Computed values

Crystal	Space group	System	Method	Remark	Result
bare Ru(0001) surface	-	reaction Ru(tmm)(CO)3 → C7H5O3Ru* + H* (by C-H scission; Ru(tmm)(CO)3 = tricarbonyl(trimethylenemethane)ruthenium) at a full inhibitor layer of 1-hexyne (bound by BuCCH → C6H9* + ½ H2; 6.3 per nm²), less one molecule per cell,, surface cell area 1.57 nm²	r2SCAN+rVV10	-	d(C–H) of the reacting pair at the TS 1.64 Å; d(H–Ru) of the reacting pair at the TS 1.62 Å; d(C–Ru) of the reacting pair at the TS 2.44 Å
amorphous-phase InGaZnO4	-	O atom (bonded to 1 Ga and 2 Zn; 3.23 Å from the defect) at interstitial H (charge -1; as a hydroxyl; nearest metals Zn at 2.3 Å, Ga at 2.3 Å, Ga at 2.5 Å, Ga at 2.6 Å and Zn at 2.9 Å)	r2SCAN	not checked against measurements; a learned potential made the glass; it may ionize in a larger cell; metals trap two of the electrons, and in HSE06 such forms are almost never as stable as charge +1; without the cell's charged background, about 0.2 eV higher per unit of positive charge; with the core hole its sign may differ	initial-state contribution to the O 1s binding energy shift from the average over O atoms in the defect-free film -0.67 eV; initial-state O 1s core-level shift (CLS) from the same atom's binding energy in the pristine structure -0.47 eV
single-atom Nb on a free-standing graphene monolayer with a 4-atom vacancy (central C + 3 first neighbours)	-	at the relaxed adatom position	r2SCAN+rVV10	the spin state depends on the k-mesh	Hirshfeld-partitioned spin magnetization on Nb 1.28 μB; total magnetization 0 μB
hcp cobalt	-	substitutional Ta	RPBE	this method missed its lab check	change in defect formation energy at -1.5% volumetric strain under hydrostatic deformation 112 meV; change in defect formation energy at +1.5% volumetric strain under hydrostatic deformation -107 meV; ΔEf at -2% biaxial strain in the (001) plane 225 meV; ΔEf at +2% biaxial strain in the (001) plane -204 meV; ΔEf at -1% strain under uniaxial stress along [100] 31 meV; ΔEf at +1% strain under uniaxial stress along [100] -29 meV
Cu	Fm-3m	C migration by the interstitial mechanism, path: the lowest for long-range travel	PBEsol	this method missed its lab check	diffusion barrier at -1.5% volume change under isotropic (hydrostatic) strain 1.201 eV; diffusion barrier at +1.5% volume change under isotropic (hydrostatic) strain 1.144 eV; migration energy at -2% biaxial strain in the (111) plane for the most favorable orientation 1.000 eV; migration energy at +2% biaxial strain in the (111) plane for the most favorable orientation 0.960 eV; minimum hopping barrier among orientations at ε = -1% under uniaxial stress σ ∥ [100] 1.113 eV; minimum hopping barrier among orientations at ε = +1% under uniaxial stress σ ∥ [100] 1.139 eV
two-atom system of uncharged Rb and Os in free space	-	lowest state found, E(AB) − E(A) − E(B)	scalar-relativistic Hartree-Fock	not checked against measurements; lacks spin-orbit coupling, which matters here	interaction energy at a separation of 1.1 Å 150.1 eV; interaction energy at a separation of 1.2 Å 97.44 eV; interaction energy at a separation of 1.3 Å 64.39 eV; interaction energy at a separation of 1.4 Å 43.22 eV; interaction energy at a separation of 1.5 Å 29.06 eV; interaction energy at a separation of 1.6 Å 19.76 eV
amorphous Al2O3 with 7.2 OH per 100 Å² of surface	-	reaction Mo(MeCp)(CO)2(NO) → Mo(MeCp)(CO)(NO)* + CO (Mo(MeCp)(CO)2(NO) = dicarbonyl(methylcyclopentadienyl)(nitrosyl)molybdenum) at a full inhibitor layer of acetic acid (bound by AcOH + OH* → C2H3O2* + H2O; 5.4 per nm²), less one molecule per cell,, 1.11 nm² supercell, gas pressure 10 Pa	transition-state theory on r2SCAN+rVV10	not checked against measurements; one patch of a glass that a learned potential made; the reference layer relaxed to a lower form; the slab has a lower form; with estimated vibrations	log10 of the pre-exponential factor for the reaction from the adsorbed state in s⁻¹ at 250 °C 11.3; log10 k_fwd (k_fwd in s⁻¹, adsorbed reactant) at 250 °C -16.9
interstitial O atom in the vicinity of the a-SiO2/a-InGaZnO4 interface	-	3.0 Å into the amorphous InGaZnO4 from interface 2, bonded to 1 In + 1 O at charge +1, bonded to 3 In at charge -2, Fermi level at the VBM of amorphous InGaZnO4, against O2 molecules	r2SCAN	one site in one model; not converged with the cell's size; its depth differs with its charge; not checked against measurements	defect formation energy in charge state -2 2.93 eV